1. bare W(110), reaction Hf(NMe2)4 → C8H23HfN4* + H* (by C-H scission; Hf(NMe2)4 = tetrakis(dimethylamido)hafnium) at a full inhibitor layer of benzaldehyde (bound by benzaldehyde → C7H5O* + ½ H2; 2.0 per nm²), less one molecule per cell,, 1.48 nm² cell: optB88-vdW//r2SCAN+rVV10 (remark: not checked against measurements) ΔETS (vs. separated reactants) -1.13 eV, barrier height measured from the adsorbed state 0.80 eV, TS energy on the inhibited surface relative to that on the uninhibited surface, each at its best site 1.80 eV, reaction energy before product desorption, relative to the separated reactants -2.44 eV
2. methylated amorphous SiO2 with 2.8 × 10¹⁴ Si-CH3/cm² and 1.4 × 10¹⁴ OH/cm² (SiOCH model), reaction Ru(dmbd)(CO)3 → Ru(dmbd)(CO)2* + CO (Ru(dmbd)(CO)3 = tricarbonyl(2,3-dimethylbutadiene)ruthenium) at a full inhibitor layer of bis(dimethylamino)dimethylsilane (bound by SiMe2(NMe2)2 + H* → SiC4H12N* + C2H7N; 0.7 per nm²), 1.45 nm² periodic slab model: optB88-vdW//r2SCAN+rVV10 (remark: not checked against measurements; from a constrained structure, not a true saddle; one patch of a glass that a learned potential made; the constraint may raise the top; the slab may have a lower form; the true top may be higher) ΔETS (vs. separated reactants) 2.04 eV, barrier height measured from the adsorbed state 2.87 eV, TS energy on the inhibited surface relative to that on the uninhibited surface, each at its best site 1.35 eV
3. bare ruthenium(0001), reaction Ru(PhEt)(Et-chd) → Ru(PhEt)* + Et-chd* (Ru(PhEt)(Et-chd) = (1-ethyl-1,4-cyclohexadiene)(ethylbenzene)ruthenium), 1.01 nm² periodic slab model: rev-vdW-DF2//r2SCAN+rVV10 (remark: r2SCAN+rVV10 missed its lab check on barriers; a higher saddle may lie on the way) ΔETS (vs. separated reactants) -1.66 eV
4. bare molybdenum(110), reaction [C6H5N]H* + GaCl3 → [C6H5N]GaCl2* + HCl at a full inhibitor layer of aniline (bound by aniline → C6H6N* + ½ H2; 2.6 per nm²), 1.54 nm² periodic slab model: rev-vdW-DF2//r2SCAN+rVV10 (remark: not checked against measurements; from a constrained structure, not a true saddle; the true top may be higher) ΔETS (vs. separated reactants) 0.64 eV, barrier height measured from the adsorbed state 1.98 eV
5. bare copper(111), reaction HfCl4 → HfCl3* + Cl* at a full inhibitor layer of methanesulfonic acid (bound by MeSO3H → CH3SO3* + ½ H2; 5.4 per nm²), 1.48 nm² periodic slab model: optB88-vdW//r2SCAN+rVV10 (remark: not checked against measurements; an inhibitor lifts off the surface, over an unknown barrier; from a constrained structure, not a true saddle; includes a rearrangement of the surface; the inhibitors move aside, over an unknown barrier; the reference layer relaxed to a lower form; the top may be a constrained point on the way into the layer) ΔETS (vs. separated reactants) -0.65 eV, TS energy on the inhibited surface relative to that on the uninhibited surface, each at its best site 0.05 eV
6. amorphous Si3N4 with surface densities of 4.3 NH2 and 4.3 NH per nm², reaction [C5H7O2]* + Mo(cht)(CO)3 → [C5H7O2]Mo(cht)(CO)2* + CO (Mo(cht)(CO)3 = tricarbonyl(cycloheptatriene)molybdenum) at a full inhibitor layer of acetylacetone (enol) (bound by Hacac + NH2* → C5H7O2* + NH3; 3.4 per nm²), 1.16 nm² periodic slab model: rev-vdW-DF2//r2SCAN+rVV10 (remark: not checked against measurements; an unconfirmed saddle; its edge-sharing tetrahedra may be unusually reactive; one patch of a glass that a learned potential made; the slab has a lower form) ΔETS (vs. separated reactants) 0.80 eV, barrier height measured from the adsorbed state 1.37 eV
7. amorphous HfO2 surface with an OH density of 6.7 nm⁻², reaction O-H* + Hf(MeCp)2Me(OMe) → O-Hf(MeCp)2(OMe)* + CH4 (Hf(MeCp)2Me(OMe) = methoxo(methyl)bis(methylcyclopentadienyl)hafnium) at a full inhibitor layer of acetylacetone (enol) (bound by Hacac + OH* → C5H7O2* + H2O; 3.3 per nm²), 1.19 nm² periodic slab model: r2SCAN+rVV10 (remark: not checked against measurements; a higher saddle may lie on the way; a spectator ligand has slipped on or left its metal; a surface atom is drawn up, over an unknown barrier; an unconfirmed saddle; one patch of a glass that a learned potential made) ΔETS (vs. separated reactants) 2.11 eV, barrier height measured from the adsorbed state 2.86 eV, TS energy on the inhibited surface relative to that on the uninhibited surface, each at its best site 2.74 eV
8. amorphous Al2O3 with 7.2 OH per nm², reaction [C4H10N]* + MoO2Cl2 → Cl* + [C4H10N]MoO2Cl at a full inhibitor layer of butylamine (bound by BuNH2 + OH* → C4H10N* + H2O; 3.6 per nm²), 1.11 nm² cell: HSE06-D3(BJ)//r2SCAN+rVV10 (remark: not checked against measurements; from a constrained structure, not a true saddle; one patch of a glass that a learned potential made; the slab has a lower form) ΔETS (vs. separated reactants) 0.43 eV, barrier height measured from the adsorbed state 1.55 eV
9. clean TiN (100) facet, reaction Ru(EtCp)(dmpd) → Ru(dmpd)* + EtCp* (Ru(EtCp)(dmpd) = (2,4-dimethylpentadienyl)(ethylcyclopentadienyl)ruthenium) at a full inhibitor layer of pyridine (bound by pyridine → C5H4N* + ½ H2; 4.5 per nm²), 1.78 nm² periodic slab model: r2SCAN+rVV10 (remark: not checked against measurements; from a constrained structure, not a true saddle) ΔETS (vs. separated reactants) 7.24 eV, barrier height measured from the adsorbed state 7.88 eV, TS energy on the inhibited surface relative to that on the uninhibited surface, each at its best site 6.97 eV
10. amorphous SiCN:H with a hydrogen content of 39 at.% (simulation cell Si36N22C28H54), reaction Si-CH3 + NH3 → Si-NH2 + CH4 of one molecule with one Si-CH3 bond, single typical site: bond length 1.87 Å, Si under attack with 2 N and 2 C neighbors, departing C with 3 H and 1 Si neighbors and angles to the bond of 107°, 111° and 115°: rev-vdW-DF2 on r2SCAN+rVV10 geometries (remark: barely checked against measurements; the glass is a bond-switching model; probably about 0.2 eV too low, to judge by coupled cluster on molecules) ΔE‡ (relative to the separated gas molecule and glass) 2.24 eV
11. amorphous Si-O-C network in which 9% of the atoms are C and none are H (model stoichiometry Si42C10O64), reaction Si-C + NH3 → Si-NH2 + H-C of one molecule with one Si-C bond, at one 1.96 Å bond picked for a low product, with the attacked Si bonded to 3 O and 1 C, and the leaving C to 4 Si at angles of 105°, 106° and 127° to the bond: r2SCAN+rVV10 (remark: barely checked against measurements; the glass is a bond-switching model; probably about 0.2 eV too low, to judge by coupled cluster on molecules; the highest of 3 saddles; a higher saddle may lie on the way) ΔE‡ (relative to the separated gas molecule and glass) 1.62 eV